Task: estimate the r2SCAN meta-GGA result for La8Ir5Pt in I-4.
Answer: G 19.0 GPa, Young modulus 52.3 GPa, Poisson's ratio ν 0.38, volumetric mass density 10.3 g cm⁻³, inverse volume compressibility 70.4 GPa and A_U 0.93

Task: estimate the r2SCAN meta-GGA result for Au8Al2Ge in C2/m, monoclinic.
Answer: CIELAB lightness L* 89, CIELAB red-green coordinate a* 1, CIELAB b* (+ yellow, − blue) 4 and metric chroma C*_ab 4

Q: What does r²SCAN+U give for CoCrF6 in P-1, triclinic?
A: The N_v at room temperature is 6.7e+20 cm⁻³, the energy offset ΔE to the next same-spin valence band is 0.02 eV and the energy distance to the opposite-spin VBM is 1.61 eV.

Task: estimate the r2SCAN meta-GGA result for Ba2Mg2Zn15 in R-3m, rhombohedral.
Answer: average QTAIM atomic volume of Ba 25.5 Å³, average QTAIM atomic volume of Mg 6.6 Å³ and average QTAIM atomic volume of Zn 18.7 Å³

Task: estimate the r²SCAN+SOC result for Na2BaNb2O7 in Imm2.
Answer: VB spin splitting 0.00 meV, conduction-band spin splitting 11 meV and CB spin-splitting coefficient α 0.17 eV Å

Task: estimate the r2SCAN meta-GGA result for Hf4ZnC2Sb in P-6m2, hexagonal.
Answer: density of states at the Fermi level 0.46 per eV per atom

Task: estimate the r2SCAN meta-GGA result for PdPt3 in I4/mmm, tetragonal.
Answer: optical dielectric constant (real part, 633 nm) -24 and imaginary part of the dielectric function at 633 nm 24

Task: estimate the r2SCAN meta-GGA result for ScIr3Al2 in P4/mmm.
Answer: unscreened Drude ħω_p 4.23 eV, smallest principal Drude plasma energy ħω_p 3.96 eV, lowest volume plasmon energy E_p 20.59 eV, solar-weighted absorptance of an optically thick sample 47 %, T_lum (film thickness 10 nm) 30 % and width of the energy range where the principal components of Re ε differ in sign 0.00 eV